At the DD-PBE0 on HSE06 geometries level, a Na-for-Ga substitution (Na_Ga) in gallium nitride (charge -1, spin 1/2, about Cs symmetry, nucleus: Ga with 4 N at 1.94 to 1.95 Å, 3.43 Å from the atom with the most spin) shows a quadrupole coupling eQVzz/h of ⁶⁹Ga of 1.99 MHz and a net spin on the atom (in its Voronoi cell) of -0.002 electrons.